{"formula": "ordered Mg₀.₅Cd₀.₅S", "sg": "No. 166", "case": "-2.4% uniaxial strain along [11-20]", "xc": "PBE", "directionally averaged hole effective mass (harmonic mean) [m_e]": 0.732, "strain energy per atom [meV per atom]": 4.008, "applied uniaxial stress (σ > 0 for tension) [GPa]": -2.679}
{"formula": "YIn2N3", "sg": "P-3m1", "xc": "LDA (VWN)+SOC", "remark": "doubtful", "directionally averaged hole effective mass (harmonic mean) [m_e]": 0.655}
{"formula": "ordered Mg₀.₃₇₅Zn₀.₆₂₅Se", "sg": "No. 6", "xc": "LAK", "directionally averaged hole effective mass (harmonic mean) [m_e]": 0.463}
{"formula": "Al3As2Sb", "sg": "P3m1", "xc": "r²SCAN", "directionally averaged hole effective mass (harmonic mean) [m_e]": 0.258}
{"formula": "ordered In₀.₂Ga₀.₄Al₀.₄As", "sg": "No. 8", "xc": "PBEsol", "directionally averaged hole effective mass (harmonic mean) [m_e]": 0.096}
{"formula": "ordered Sn₀.₅Si₀.₅HfO₄", "sg": "No. 71", "xc": "PBEsol", "directionally averaged hole effective mass (harmonic mean) [m_e]": 1.575}
{"formula": "ordered Cd₀.₂Zn₀.₈S₀.₈Te₀.₁Se₀.₁", "sg": "No. 6", "xc": "PBEsol", "directionally averaged hole effective mass (harmonic mean) [m_e]": 0.315}
{"formula": "ordered Mg₀.₅Zn₀.₅S₀.₅Se₀.₅", "sg": "No. 156", "case": "at 6 GPa", "xc": "r²SCAN", "directionally averaged hole effective mass (harmonic mean) [m_e]": 0.452}
{"formula": "Ba2ZrTiO6", "sg": "P4/mmm", "xc": "r²SCAN", "remark": "doubtful", "directionally averaged hole effective mass (harmonic mean) [m_e]": 1.192}
{"formula": "WMoS4", "case": "sheet", "xc": "PBEsol", "directionally averaged hole effective mass (harmonic mean) [m_e]": 0.480}
{"formula": "ScInYN3", "sg": "P-3m1", "case": "+0.75% biaxial strain in the (0001) plane", "xc": "PBE", "directionally averaged hole effective mass (harmonic mean) [m_e]": 0.557, "strain energy per atom [meV per atom]": 1.647, "avg. in-plane stress (+ = tension) [GPa]": 2.820}
{"formula": "ordered Cd₀.₅Zn₀.₅Se", "sg": "No. 156", "xc": "PBE", "directionally averaged hole effective mass (harmonic mean) [m_e]": 0.203, "Voigt–Reuss–Hill shear modulus [GPa]": 19.00, "modulus of elasticity (Hill average) [GPa]": 50.37, "single-crystal elastic constant C11 [GPa]": 72.20, "single-crystal elastic constant C12 [GPa]": 36.62}
{"formula": "PbAl₂TiO₆", "sg": "No. 155", "xc": "TPSS", "directionally averaged hole effective mass (harmonic mean) [m_e]": 1.579}
{"formula": "Li4YNbN4", "sg": "P2/m", "xc": "r²SCAN", "directionally averaged hole effective mass (harmonic mean) [m_e]": 0.531}
{"formula": "brannerite-type CdV2O6", "sg": "C2/m", "case": "+3% biaxial strain in the (010) plane", "xc": "PBEsol", "directionally averaged hole effective mass (harmonic mean) [m_e]": 1.248, "strain energy per atom [meV per atom]": 6.489, "avg. in-plane stress (+ = tension) [GPa]": 2.635}
{"formula": "ordered MnS₀.₅Te₀.₅", "sg": "No. 6", "case": "-0.75% uniaxial strain along [100]", "xc": "PBE", "remark": "doubtful: the gap is so narrow that the bands may be inverted", "directionally averaged hole effective mass (harmonic mean) [m_e]": 0.750}